First-principles data

Task: estimate the DFT-PBEsol result for the (110) facet of YTi2Ru3 (space group P4/mmm, tetragonal) (4.4 Å slab).
Answer: surface energy 2.1 J/m2

Q: What does LAK give for the (100) facet of CaTiF6 (space group C2/m, monoclinic) (12.3 Å slab) (remark: doubtful: it includes the strain energy of another functional's geometry)?
A: The surface energy is 0.4 J/m2.

Q: What does DFT-HSE06 give for the (010) surface of SrCa4O5 (space group C2/m) (3.4 Å film)?
A: The surface energy is 1.2 J/m2.

Q: What does r²SCAN+SOC give for the (10-11) facet of hexagonal Ta2N (space group P-31m, trigonal) (13.4 Å slab) (remark: doubtful: it includes the strain energy of another functional's geometry)?
A: The surface energy is 3.1 J/m2.

Q: What does DFT-HSE06 give for the (0001) facet of Hf3ZrIn3 (space group P63/m, hexagonal) (7.5 Å slab) (remark: doubtful: it includes the strain energy of another functional's geometry)?
A: The surface energy is 1.4 J/m2.

Q: What does MACE-MPA-0 (machine-learned potential) give for the (001) facet of Ta2NiGe (space group P21/m, monoclinic) (13.1 Å slab)?
A: The surface energy is 2.1 J/m2.

Q: What does DFT (LDA) give for the (110) facet of Cs3BP2 (space group C2/c, monoclinic) (6.6 Å slab) (remark: doubtful: it includes the strain energy of another functional's geometry)?
A: The surface energy is 0.3 J/m2.

Task: estimate the DFT-HSE06 result for the (100) facet of EuPdGe3 (space group I4mm, tetragonal) (6.6 Å slab) (remark: doubtful: it includes the strain energy of another functional's geometry).
Answer: surface energy 0.8 J/m2